When NaMg4Sn2 (P42/mnm) is calculated with r2SCAN meta-GGA, the cell volume per atom is 26 Å^3/atom. When RhGa2Si2 (C2/m) is calculated with r2SCAN meta-GGA, the cell volume per atom is 16 Å^3/atom.